{"compound": "β-Si3N4", "system": "nearest-neighbor Va_N–C_Si pair, N sublattice position coordinated by 3 Si atoms, mean separation 1.73 Å, total spin magnetization 1 μB (charge state +2), 0 μB (charge state +1)", "method": "r²SCAN", "remark": "one charge is never the lowest (negative U); one charge would lose its carrier to a band", "mass-weighted structural difference ΔQ = (Σ mi ΔR_i²)^½ between charge states +2 and +1 [amu^½ Å]": 2.76, "ΔR_max between charge states +2 and +1 [Å]": 0.34}